At the rev-vdW-DF2 level, VZr2Se6 (P-3m1) shows a magnetic moment of 0.1 μB per atom. At the DFT-PBEsol level, Ge2CoZnS4 (P4/mmm, tetragonal) (remark: doubtful) shows a magnetic moment of 0.1 μB per atom. According to DFT-PBE, AsFeO3 (R3m, rhombohedral) (+4.5% shear, axes [1-100] and [0001]) has a magnetic moment of 0.0 μB per atom. According to DFT-PBEsol, HfNbTi2O8 (Cmm2, orthorhombic) (at 2.5 GPa) has a magnetic moment of 0.1 μB per atom. According to DFT-PBEsol, LiAgSnNi3O8 (R3m, rhombohedral) has a magnetic moment of 0.1 μB per atom. According to DFT (r2SCAN), K4MnZn3F12 (R-3m, rhombohedral) has a magnetic moment of 0.2 μB per atom. According to DFT-PBE, LaFeS3 (Pm-3m) has a magnetic moment of 0.5 μB per atom. At the PBE+U level, BaCo2F8 (I4/mmm, tetragonal) shows a magnetic moment of 0.0 μB per atom. At the DFT (r2SCAN) level, AuMn (Pm-3m, cubic) (lattice fixed to that of VMn) shows a magnetic moment of 1.9 μB per atom. At the hybrid DFT (HSE06) level, MgRuO3 (R-3, rhombohedral) (remark: doubtful: the run may have ended in a false, metastable or unconverged electronic or spin state) shows a magnetic moment of 0.0 μB per atom. At the DFT (r2SCAN) level, TiV2NbO8 (Cmmm, orthorhombic) (+2.4% biaxial strain in (100), no Poisson relaxation) shows a magnetic moment of 0.2 μB per atom. According to DFT-PBE, MoCo2Al (Fm-3m, cubic) (-1.5% strain applied along the [001] axis) has a magnetic moment of 0.7 μB per atom. At the MS2 level, VMnAs (P4/nmm, tetragonal) shows a magnetic moment of 1.0 μB per atom. At the DFT (r2SCAN) level, Li2Eu (Fd-3m, cubic) shows a magnetic moment of 2.7 μB per atom. According to DFT (r2SCAN), MnPtPd2Ni4 (P4mm, tetragonal) has a magnetic moment of 1.0 μB per atom. At the DFT-PBE level, CoFe2 (Fmmm) (-1% biaxial strain in the (001) plane) shows a magnetic moment of 2.3 μB per atom. At the r²SCAN+rVV10 level, Zn2NiO3 (P-3m1, trigonal) (biaxially strained by -1% in the (0001) plane) shows a magnetic moment of 0.0 μB per atom. At the PBE+U level, Ag2CrSnO5 (P1) shows a magnetic moment of 0.2 μB per atom. According to BLYP, CrGeTe2 (Pnnm) (+1.6% biaxial strain in the (001) plane) has a magnetic moment of 1.0 μB per atom. At the DFT-PBEsol level, FeCo3PtNi3 (P-4m2, tetragonal) (-0.8% strain applied along the [001] axis) shows a magnetic moment of 1.2 μB per atom. At the PBE+U level, Ba4GdAs2P2 (Cmce, orthorhombic) shows a magnetic moment of 0.8 μB per atom. According to DFT (r2SCAN), ZrNb2Mo3Co7 (R3m) has a magnetic moment of 0.9 μB per atom. According to DFT-PBE, FeCoB2 (Amm2, orthorhombic) has a magnetic moment of 0.2 μB per atom. According to DFT (r2SCAN), Ti2Si3C3Sn2 (R3m, rhombohedral) has a magnetic moment of 0.1 μB per atom. At the WC level, EuMn2P2 (P-3m1) shows a magnetic moment of 2.1 μB per atom. According to PW91, Fe2PtPd (P4/mmm, tetragonal) (magnetic moments reversed on every other (100) plane) has a magnetic moment of 0.0 μB per atom. According to PW91, NiFe2Co (I4/mmm, tetragonal) has a magnetic moment of 1.8 μB per atom. According to hybrid DFT (HSE06), La2RuAlO6 (P4/mmm, tetragonal) has a magnetic moment of 0.1 μB per atom. According to DFT-PBE, Mn6RuPdN2 (P4/mmm) (+0.75% biaxial strain in the (001) plane) (remark: doubtful) has a magnetic moment of 1.2 μB per atom. At the DFT-PBE level, WCrO4 (Cmmm) (+1% uniaxial strain along [001]) shows a magnetic moment of 0.0 μB per atom. At the DFT-PBE level, Bi2TiFeO6 (Amm2, orthorhombic) (biaxially strained by -4.5% in the (001) plane) shows a magnetic moment of 0.4 μB per atom. At the r²SCAN+rVV10 level, Pb2RuTaO6 (Pmm2, orthorhombic) shows a magnetic moment of 0.1 μB per atom.